diffusion of Ru along the fcc Rh Σ5 (210)[001] symmetric tilt GB / RPBE (remark: the same calculation in r2SCAN missed its lab check; not relaxed in its magnetic state) / E_segr vs the solute in its ground-state site in bulk Rh (<0 = bound) -0.05 eV